Ag2GeSeTe2 (space group Cmc21, #36) by DFT (r2SCAN) => modulus of elasticity in shear 13 GPa, tensile modulus 36 GPa
CdN2Zr (space group P3m1, #156) by DFT (r2SCAN) => modulus of elasticity in shear 60 GPa, tensile modulus 161 GPa
thallium(I) arsenate (Tl3AsO4) (space group P63, #173) by DFT (r2SCAN) => modulus of elasticity in shear 9 GPa, tensile modulus 21 GPa
GeMnNa2O4 (space group Pc, #7) by r2SCAN+U => modulus of elasticity in shear 26 GPa, tensile modulus 70 GPa
Te4Ti5 (space group I4/m, #87), no spin by r2SCAN+rVV10 => modulus of elasticity in shear 37.3 GPa, tensile modulus 96 GPa
nickel orthotitanate (Ni2TiO4) (space group Cmmm, #65) by DFT (r2SCAN) => modulus of elasticity in shear 76 GPa, tensile modulus 194 GPa
Cd6Nd (space group P4/mmm, #123) by DFT (r2SCAN) => modulus of elasticity in shear 24 GPa, tensile modulus 64 GPa
BCAO (BaCo2(AsO4)2) (space group P-3, #147) by r2SCAN+U => modulus of elasticity in shear 16 GPa, tensile modulus 46 GPa
ordered Hg0.5Cd0.25Zn0.25S (space group I-42m, #121) by DFT (r2SCAN) => modulus of elasticity in shear 19 GPa, tensile modulus 52 GPa
AgRb3Si4 (space group Pmmn, #59) by DFT (r2SCAN) => modulus of elasticity in shear 11 GPa, tensile modulus 28 GPa
YCoGa3Ge (space group Cmcm) by DFT (r2SCAN) => modulus of elasticity in shear 52 GPa, tensile modulus 134 GPa
As3Ni4Sn (space group Imm2, #44) by DFT (r2SCAN) => modulus of elasticity in shear 56 GPa, tensile modulus 149 GPa
ordered Mg0.25Hg0.75Te (space group P-43m, #215) by DFT (r2SCAN) => modulus of elasticity in shear 14 GPa, tensile modulus 37 GPa
CaSc2Pt3 (space group P4/mmm) by DFT (r2SCAN) => modulus of elasticity in shear 40 GPa, tensile modulus 108 GPa
GdI6K3 (space group C2, #5) by r2SCAN+rVV10 => modulus of elasticity in shear 4 GPa, tensile modulus 11 GPa
Zr2Nb2C3 (space group R-3m) by r2SCAN+rVV10 => modulus of elasticity in shear 144 GPa, tensile modulus 357 GPa